Computed values

We ran r2SCAN+rVV10 with HSE06 band edges on InSe(0001) (P-6m2) covered by rhombohedral KNdTe2(0001) (remark: 4f levels left out) and found that its valence-band offset (KNdTe2 minus InSe) is 1.52 eV and its conduction-band offset (KNdTe2 minus InSe) is 2.01 eV.

We ran r2SCAN with hybrid band edges on amorphous Si0.6Zn0.4O1.6 on GaN (remark: a learned potential made the glass) and found that its valence-band offset (GaN minus Si0.6Zn0.4O1.6) is 1.56 eV.

When Ibam SiS2(010) on I4/mcm Ba3TiS5(001) is calculated with r2SCAN+rVV10, the work per unit area to separate the interface into two free surfaces is 0.28 J/m^2, the shortest film–substrate distance is 3.17 Å and the interface dipole potential step ΔV is 0.66 eV.

When the PdSn3/InP(100) interface is calculated with r2SCAN, the γ_int is 0.74 J/m^2.

We ran r2SCAN+rVV10 with HSE06 band edges on cubic CdS(110) covered by tetragonal AlGaAs2(100) [zincblende (110)] (remark: not checked against measurements) and found that its valence-band offset (AlGaAs2 minus CdS) is 1.25 eV and its conduction-band offset (AlGaAs2 minus CdS) is 0.89 eV.

When Au(111) on Ta2B(101) (CuAl2 structure) is calculated with r2SCAN+rVV10, the reversible work per unit area to separate the interface into two free surfaces is 3.58 J/m^2, the min(W_sep, 2γ_metal) is 2.45 J/m^2, the θc is 0 deg and the interfacial distance is 1.90 Å.

We ran HSE06 with r2SCAN's spin-orbit shift on SnS2 on MoSeS and found that its calculated Eg(MoSeS) is 1.938 eV and its calculated Eg(SnS2) is 2.457 eV.

When the ZrZn/6H-SiC(0001) interface is calculated with r2SCAN, the γ_int is 1.52 J/m^2.

We ran r2SCAN+rVV10 with HSE06 band edges on cubic Cs2PbCl6(110) covered by monoclinic As2S3(010) and found that its valence-band offset (As2S3 minus Cs2PbCl6) is 1.89 eV and its conduction-band offset (As2S3 minus Cs2PbCl6) is 2.17 eV.

When zinc-blende ZnTe(110) covered by hexagonal MoSe2(0001) is calculated with r2SCAN+rVV10 with HSE06 band edges, the valence-band offset (MoSe2 minus ZnTe) is 0.06 eV and the conduction-band offset (MoSe2 minus ZnTe) is -0.58 eV.

We ran r2SCAN+rVV10 with HSE06 band edges on Ir(111) on Sb2O3(100) (valentinite structure) and found that its barrier height ΦBn is 1.44 eV.

We ran r2SCAN+rVV10 on orthorhombic PtSi(011)/trigonal CaMg2Sb2(10-11) (remark: this method failed a lab check: work of separation) and found that its work per unit area to separate the interface into two free surfaces is 1.18 J/m^2.